Computed values

Within the study of adsorption in BEEF-vdW (on RPBE's structures), PdSe(0001) surface (R-3m, No. 166) is found to have a Bayesian error estimate σ for the adsorption energy of oxygen (BEEF-vdW) of 0.10 eV, a σ(E_ads) of OOH from the BEEF-vdW ensemble of 0.33 eV and a Bayesian error estimate (BEEF-vdW) for the difference in oxygen and OOH adsorption energies of 0.25 eV.